formula & symmetry & method & result & measured \\
\hline
rhombohedral NaLiTiCl6 (sodium lithium titanium chloride) & R-3, No. 148 & r²SCAN+rVV10 & crystallographic density D$_{x}$ 2.41 g/cm3; E$_{hull}$ (compound itself excluded from the hull) 23 meV atom⁻¹; cohesive energy 3.71 eV/atom & - \\
monoclinic Al$_{3}$SbBr$_{6}$ & P2$_{1}$ & DFT (r2SCAN) & crystallographic density D$_{x}$ 3.24 g/cm3; E$_{hull}$ (compound itself excluded from the hull) 35 meV atom⁻¹; cohesive energy 3.15 eV/atom & - \\
orthorhombic CsCuTiSeS$_{2}$ & Cmc2$_{1}$ & r²SCAN+rVV10 & crystallographic density D$_{x}$ 4.55 g/cm3; E$_{hull}$ (compound itself excluded from the hull) 9 meV atom⁻¹; cohesive energy 4.39 eV/atom & - \\
hexagonal ordered Cd$_{0.5}$Zn$_{0.5}$ & P-6m2 & DFT (r2SCAN) & crystallographic density D$_{x}$ 8.13 g/cm3; E$_{hull}$ (compound itself excluded from the hull) 119 meV atom⁻¹; cohesive energy 1.15 eV/atom; DOS(E$_{F}$) 0.26 per eV per atom & - \\
orthorhombic Tm$_{2}$Te$_{3}$ & Fddd & DFT (r2SCAN) & crystallographic density D$_{x}$ 7.08 g/cm3; E$_{hull}$ (compound itself excluded from the hull) -83 meV atom⁻¹ & - \\
KNaAl2Te2S2 & P-1 & r²SCAN+rVV10 & crystallographic density D$_{x}$ 3.12 g/cm3; E$_{hull}$ (compound itself excluded from the hull) 35 meV atom⁻¹; cohesive energy 3.74 eV/atom & - \\
tetragonal YPd$_{5}$Bi$_{2}$ & I4/mmm & DFT (r2SCAN) & crystallographic density D$_{x}$ 10.02 g/cm3; E$_{hull}$ (compound itself excluded from the hull) 54 meV atom⁻¹; cohesive energy 4.19 eV/atom; DOS(E$_{F}$) 0.38 per eV per atom & - \\
orthorhombic MoIrPt$_{7}$ & Fmm2 & DFT-LDA & crystallographic density D$_{x}$ 20.85 g/cm3; E$_{hull}$ (compound itself excluded from the hull) 12 meV atom⁻¹; DOS(E$_{F}$) 0.99 per eV per atom & - \\
orthorhombic Ti$_{3}$NbN$_{5}$ & Cmcm & DFT (PBEsol) & crystallographic density D$_{x}$ 5.52 g/cm3; E$_{hull}$ (compound itself excluded from the hull) 99 meV atom⁻¹; DOS(E$_{F}$) 0.23 per eV per atom & - \\
tetragonal Hf$_{16}$Ni$_{31}$InAl$_{16}$ & I-4m2 & DFT (r2SCAN) & crystallographic density D$_{x}$ 9.69 g/cm3; E$_{hull}$ (compound itself excluded from the hull) 42 meV atom⁻¹; cohesive energy 5.38 eV/atom; DOS(E$_{F}$) 0.68 per eV per atom & - \\
hexagonal Mo$_{3}$B$_{2}$S$_{9}$ & P-62m & r²SCAN+rVV10 & crystallographic density D$_{x}$ 3.91 g/cm3; E$_{hull}$ (compound itself excluded from the hull) 31 meV atom⁻¹; cohesive energy 4.94 eV/atom & - \\
rhombohedral LiRuO$_{3}$ & R-3 & DFT (r2SCAN) & crystallographic density D$_{x}$ 4.91 g/cm3; E$_{hull}$ (compound itself excluded from the hull) 26 meV atom⁻¹; cohesive energy 4.73 eV/atom & - \\
orthorhombic PdTlPb & Fmmm & DFT (r2SCAN) & crystallographic density D$_{x}$ 12.40 g/cm3; E$_{hull}$ (compound itself excluded from the hull) 6 meV atom⁻¹; cohesive energy 3.19 eV/atom; DOS(E$_{F}$) 0.39 per eV per atom & - \\
trigonal Sc$_{7}$Hg$_{2}$B$_{12}$ & P-3m1 & DFT (r2SCAN) & crystallographic density D$_{x}$ 5.72 g/cm3; E$_{hull}$ (compound itself excluded from the hull) 22 meV atom⁻¹; cohesive energy 5.73 eV/atom; DOS(E$_{F}$) 0.38 per eV per atom & - \\
HgHfO3 & Pnma & DFT (PBEsol) & crystallographic density D$_{x}$ 11.13 g/cm3; E$_{hull}$ (compound itself excluded from the hull) 105 meV atom⁻¹ & - \\
tetragonal AuAs & P4$_{2}$/mmc & DFT (r2SCAN) & crystallographic density D$_{x}$ 9.31 g/cm3; E$_{hull}$ (compound itself excluded from the hull) 8 meV atom⁻¹; cohesive energy 3.18 eV/atom; DOS(E$_{F}$) 0.17 per eV per atom & - \\
orthorhombic Cd$_{3}$SbI$_{3}$ & Cmc2$_{1}$ & r²SCAN+rVV10 & crystallographic density D$_{x}$ 5.00 g/cm3; E$_{hull}$ (compound itself excluded from the hull) 38 meV atom⁻¹; cohesive energy 2.04 eV/atom & - \\
tetragonal GaCsGe4Se10 & I-4, No. 82 & r²SCAN+rVV10 & crystallographic density D$_{x}$ 3.64 g/cm3; E$_{hull}$ (compound itself excluded from the hull) 25 meV atom⁻¹; cohesive energy 3.43 eV/atom & - \\
rhombohedral ordered In$_{0.5}$Ga$_{0.5}$O & R-3m & DFT (r2SCAN) & crystallographic density D$_{x}$ 7.10 g/cm3; E$_{hull}$ (compound itself excluded from the hull) 46 meV atom⁻¹; cohesive energy 4.34 eV/atom; DOS(E$_{F}$) 0.02 per eV per atom & - \\
trigonal Al$_{2}$S$_{3}$ & P31c & vdW-DF3-opt2 & crystallographic density D$_{x}$ 2.49 g/cm3; E$_{hull}$ (compound itself excluded from the hull) 36 meV atom⁻¹ & Al2S3 (hexagonal, P63mc): density = 2.37 g/cm³ \\
monoclinic Sm$_{2}$Zr$_{2}$O$_{5}$SeS & C2/m & DFT (r2SCAN) & crystallographic density D$_{x}$ 5.81 g/cm3; E$_{hull}$ (compound itself excluded from the hull) 10 meV atom⁻¹ & - \\
tetragonal BaO$_{6}$ & P4$_{1}$2$_{1}$2 & DFT (r2SCAN) & crystallographic density D$_{x}$ 2.31 g/cm3; E$_{hull}$ (compound itself excluded from the hull) 177 meV atom⁻¹; cohesive energy 3.46 eV/atom & - \\
tetragonal Sc$_{2}$AuIn & P4/mmm & DFT (r2SCAN) & crystallographic density D$_{x}$ 7.96 g/cm3; E$_{hull}$ (compound itself excluded from the hull) 24 meV atom⁻¹; cohesive energy 4.16 eV/atom; DOS(E$_{F}$) 0.66 per eV per atom & - \\
monoclinic Na$_{2}$Lu$_{4}$Si$_{9}$ON$_{16}$ & Cm & DFT (r2SCAN) & crystallographic density D$_{x}$ 5.45 g/cm3; E$_{hull}$ (compound itself excluded from the hull) 22 meV atom⁻¹; cohesive energy 5.94 eV/atom & - \\
tetragonal Ba$_{9}$Hg$_{2}$Se$_{9}$ & I4/mmm & r²SCAN+rVV10 & crystallographic density D$_{x}$ 5.58 g/cm3; E$_{hull}$ (compound itself excluded from the hull) 37 meV atom⁻¹; cohesive energy 4.41 eV/atom & - \\
FeGa5 & I4/mcm & DFT (r2SCAN) & crystallographic density D$_{x}$ 7.00 g/cm3; E$_{hull}$ (compound itself excluded from the hull) 57 meV atom⁻¹; cohesive energy 3.15 eV/atom; DOS(E$_{F}$) 0.34 per eV per atom & - \\
orthorhombic Tb$_{3}$InSe$_{6}$ & Pnnm & DFT (r2SCAN) & crystallographic density D$_{x}$ 7.22 g/cm3; E$_{hull}$ (compound itself excluded from the hull) 16 meV atom⁻¹ & - \\
chalcopyrite CuAlS$_{2}$ & I-42d & r²SCAN+rVV10 & crystallographic density D$_{x}$ 3.53 g/cm3; E$_{hull}$ (compound itself excluded from the hull) -53 meV atom⁻¹; cohesive energy 4.48 eV/atom & density = 3.47 g/cm³ (chalcopyrite) \\
LiPa2TaO8 & P-42m & DFT (r2SCAN) & crystallographic density D$_{x}$ 8.89 g/cm3; cohesive energy 7.17 eV/atom & - \\
tetragonal La$_{2}$Y$_{2}$O$_{4}$TeF$_{2}$ & I4/mmm & DFT (r2SCAN) & crystallographic density D$_{x}$ 5.96 g/cm3; E$_{hull}$ (compound itself excluded from the hull) 43 meV atom⁻¹; cohesive energy 6.62 eV/atom & - \\
LiTi2Ta6Nb10C15S6 & P31m & DFT (r2SCAN) & crystallographic density D$_{x}$ 8.05 g/cm3; E$_{hull}$ (compound itself excluded from the hull) 45 meV atom⁻¹; cohesive energy 7.24 eV/atom; DOS(E$_{F}$) 0.22 per eV per atom & - \\
tetragonal CoN & P4$_{2}$/mnm & DFT (r2SCAN) & crystallographic density D$_{x}$ 5.85 g/cm3; E$_{hull}$ (compound itself excluded from the hull) 243 meV atom⁻¹; cohesive energy 4.52 eV/atom; DOS(E$_{F}$) 0.45 per eV per atom & - \\